Calculated properties

InRh₂NiC [P4/mmm]; GGA-PBEsol; energy of formation: -0.1 eV per atom
Cu₃SbTe₂S₂ [Cmm2]; r2SCAN+D4; volume: 23 Å³ per atom
Cu₃Sn₄ [C2/m], shear strain of +1.12% between the [100] and [010] directions; HSE; calculated band gap: 0.0 eV
Bi₄As₂Se₃ [P3̄m1], uniaxial strain ε = -3% along [11̄00]; SevenNet-l3i5+D3(BJ) (machine-learned potential); lowest optical phonon at the zone centre (negative if imaginary): 29.19 cm⁻¹
paramontroseite VO2 [Pnma], -2% biaxial strain in the (001) plane; HSE; largest spin moment on one atom: 0.881 μB; energy relative to the unstrained cell: 7.031 meV/atom; mean in-plane stress, positive in tension: -5.235 GPa
Hf3Co4Zn [R-3m]; HSE; calculated band gap: 0.0 eV
Mg4NbO5 [I4/m]; r²SCAN; volume: 10 Å³ per atom
Zn4Se2STe [I-42m]; r2SCAN+D4; mean electron mass: 0.14 electron masses